Simulation summary

With r²SCAN-D4//ωB97X-D3(BJ), we obtain for the gas-phase ion-pair formation e⁻ + Si(CH2Ph)F3 → Si(CH2Ph)F2⁺ (rearranged) + F⁻ + e⁻ (remark: not checked against measurements) a thermochemical threshold energy at 0 K of 10.37 eV.